First-principles data

ScZrSb (I4/mmm) by r2SCAN meta-GGA => unscreened plasma energy of free electrons 3.50 eV, least unscreened plasma energy over polarisations 2.53 eV, lowest plasmon 16.63 eV, sunlight absorbed by an opaque piece 48 %, daylight through a 10 nm film 37 %, width of hyperbolic range 0.00 eV
YIrSi2 (Cmcm) by r2SCAN meta-GGA => elastic constant (C11) 175 GPa, elastic constant (C12) 100 GPa, elastic constant (C13) 103 GPa, elastic constant (C22) 243 GPa, elastic constant (C23) 141 GPa, elastic constant (C33) 195 GPa